DFT results

| Crystal | Theory | Remark | Effective gate work function φm,eff [eV] | Vacuum work function of the separated metal slab [eV] | Work per unit area to separate the interface without relaxation [J/m^2] |
|---|---|---|---|---|---|
| Lu3Al on amorphous SiO2 | r2SCAN | a learned potential made the glass | 3.515 | 3.021 | 3.843 |